{"formula": "SnPt2SSe5", "sg": "Cm", "xc": "HSE06+D3(BJ)", "computed smallest direct gap [eV]": 1.434}
{"formula": "B2AsBi", "sg": "R3m", "case": "+2% uniaxial strain along [11-20]", "xc": "HSE06 hybrid DFT", "computed smallest direct gap [eV]": 0.634}
{"formula": "W2Mo2SeTe7", "sg": "Cm", "xc": "HSE06 hybrid DFT", "computed smallest direct gap [eV]": 1.254}
{"formula": "MgHg3S2Se2", "sg": "R3m", "case": "+1% biaxial strain in the (0001) plane", "xc": "HSE06 hybrid DFT", "computed smallest direct gap [eV]": 0.488}
{"formula": "C3H20N4O10", "sg": "Fmm2", "case": "at 3 GPa", "xc": "HSE06+D3(BJ)", "computed smallest direct gap [eV]": 7.058}
{"formula": "Al3NP2", "sg": "P3m1", "xc": "rSCAN", "computed smallest direct gap [eV]": 0.577}
{"formula": "Ag2TiSSe2", "sg": "Cmc21", "xc": "rSCAN", "computed smallest direct gap [eV]": 0.748}
{"formula": "AlGa3S4I4", "sg": "Cm", "xc": "DFT-LDA", "computed smallest direct gap [eV]": 0.985}